First-principles data

* [RuO3(OH)(H2O)] in aqueous solution, trigonal bipyramidal, doublet: B3LYP-D4/C-PCM with no outer waters shortest bond length from Ru to oxo 1.691 Å, longest bond length from Ru to oxo 1.733 Å, Ru–O(hydroxide) bond distance 1.889 Å, Ru–OH2 bond length 2.287 Å